First-principles data

Task: estimate the PBE0-D3(BJ)//ωB97X-D3(BJ) result for the gas-phase dissociative ionization e⁻ + MgH(tBu) → Mg(tBu) + H⁺ + 2 e⁻ (remark: not checked against measurements).
Answer: thermochemical threshold energy at 0 K 16.28 eV